DFT results

We ran r²SCAN+U on spinel ZnIn2O4 (Fd-3m) and found that its crystallographic density D_x is 6.71 g/cm3.
We ran r²SCAN+rVV10 on triclinic IrTe2 (P-1) and found that its crystallographic density D_x is 10.17 g/cm3, its decomposition energy ΔE_d (compound minus competing phases) is 32 meV/atom, its E_coh is 4.51 eV per atom and its total density of states (TDOS) at E_F is 0.29 per eV per atom. Experimentally, IrTe2 (P-3m1) has a density of 10.3 g/cm³ (X-ray density).
When BaHf(BO3)2 (R-3) is calculated with r²SCAN, the crystallographic density D_x is 5.53 g/cm3, the decomposition energy ΔE_d (compound minus competing phases) is -40 meV/atom and the E_coh is 6.99 eV per atom.
We ran r²SCAN+U on KNiO2 (C2/m) and found that its crystallographic density D_x is 4.56 g/cm3.
We ran r²SCAN on NpIr2Ge2 (P4/nmm) and found that its crystallographic density D_x is 14.08 g/cm3, its decomposition energy ΔE_d (compound minus competing phases) is -65 meV/atom, its E_coh is 6.01 eV per atom and its total density of states (TDOS) at E_F is 0.52 per eV per atom.
We ran r²SCAN on KCr3Se2S3 (C2/m) and found that its crystallographic density D_x is 4.04 g/cm3 and its E_coh is 3.89 eV per atom.
When Li2O2 (P-6m2) is calculated with r²SCAN, the crystallographic density D_x is 2.33 g/cm3, the decomposition energy ΔE_d (compound minus competing phases) is 31 meV/atom and the E_coh is 3.71 eV per atom. In the lab, Li2O2 (P63/mmc) shows a density of 2.31 g/cm³.
When TcClF3 (P-4c2) is calculated with r²SCAN, the crystallographic density D_x is 3.26 g/cm3, the decomposition energy ΔE_d (compound minus competing phases) is 23 meV/atom and the E_coh is 4.04 eV per atom.
When ThAu2 (P6/mmm) is calculated with r²SCAN, the crystallographic density D_x is 15.24 g/cm3, the decomposition energy ΔE_d (compound minus competing phases) is -62 meV/atom, the E_coh is 5.04 eV per atom and the total density of states (TDOS) at E_F is 0.53 per eV per atom.
When ReNiIr (P21/m) is calculated with r²SCAN, the crystallographic density D_x is 18.50 g/cm3, the decomposition energy ΔE_d (compound minus competing phases) is 50 meV/atom, the E_coh is 6.60 eV per atom and the total density of states (TDOS) at E_F is 0.70 per eV per atom.
We ran r²SCAN on TiBe2P2 (P63/mmc) and found that its crystallographic density D_x is 3.27 g/cm3, its E_coh is 4.39 eV per atom and its total density of states (TDOS) at E_F is 0.124 per eV per atom.
We ran r²SCAN on K2MoO4 (P-3m1) and found that its crystallographic density D_x is 3.00 g/cm3, its decomposition energy ΔE_d (compound minus competing phases) is 31 meV/atom and its E_coh is 4.92 eV per atom. As measured, K2MoO4 (monoclinic, C2/m) has a density of 3.105 g/cm³ (X-ray powder diffraction).
When Co2CrI6 (Pnnm) is calculated with r²SCAN+U+rVV10, the crystallographic density D_x is 5.39 g/cm3 and the decomposition energy ΔE_d (compound minus competing phases) is 78 meV/atom.
When RbAg3Te2 (C2/m) is calculated with r²SCAN, the crystallographic density D_x is 6.33 g/cm3, the decomposition energy ΔE_d (compound minus competing phases) is -31 meV/atom and the E_coh is 2.79 eV per atom.
When MnCr2Se4 (Fd-3m) is calculated with r²SCAN, the crystallographic density D_x is 5.21 g/cm3, the decomposition energy ΔE_d (compound minus competing phases) is -36 meV/atom and the E_coh is 3.80 eV per atom.
We ran PBE on LiGd2RuO6 (P21/c) and found that its crystallographic density D_x is 7.30 g/cm3, its decomposition energy ΔE_d (compound minus competing phases) is -11 meV/atom and its E_coh is 5.87 eV per atom.
We ran PBE on CuGaCl4 (I-4) and found that its crystallographic density D_x is 2.63 g/cm3, its decomposition energy ΔE_d (compound minus competing phases) is -31 meV/atom and its E_coh is 2.93 eV per atom.
When Ba2PbWO6 (I4/m) is calculated with r²SCAN, the crystallographic density D_x is 7.85 g/cm3, the decomposition energy ΔE_d (compound minus competing phases) is 66 meV/atom and the E_coh is 5.73 eV per atom.
When RbKS (P4/nmm) is calculated with r²SCAN, the crystallographic density D_x is 2.57 g/cm3 and the decomposition energy ΔE_d (compound minus competing phases) is 34 meV/atom.
We ran r²SCAN on LiLaCdAs2 (P-3m1) and found that its crystallographic density D_x is 5.62 g/cm3, its decomposition energy ΔE_d (compound minus competing phases) is 10 meV/atom and its E_coh is 3.55 eV per atom.
We ran r²SCAN on LiScZrO4 (P2/c) and found that its crystallographic density D_x is 4.01 g/cm3, its decomposition energy ΔE_d (compound minus competing phases) is 23 meV/atom and its E_coh is 6.67 eV per atom.
We ran r²SCAN on V2O5 (Fdd2) and found that its crystallographic density D_x is 2.38 g/cm3 and its E_coh is 5.79 eV per atom. In experiments on V2O5 (Pmmn), the cohesive energy is 5.56 eV per atom. In experiments on V2O5 (rhombic, Pmmn), the density is 3.357 g/cm³ (291 K).
When Ag2MoCl6 (R-3) is calculated with r²SCAN+U+rVV10, the crystallographic density D_x is 4.23 g/cm3 and the decomposition energy ΔE_d (compound minus competing phases) is 34 meV/atom.
When ReRu2B3 (I41md) is calculated with r²SCAN, the crystallographic density D_x is 11.35 g/cm3, the decomposition energy ΔE_d (compound minus competing phases) is 57 meV/atom, the E_coh is 6.76 eV per atom and the total density of states (TDOS) at E_F is 0.35 per eV per atom.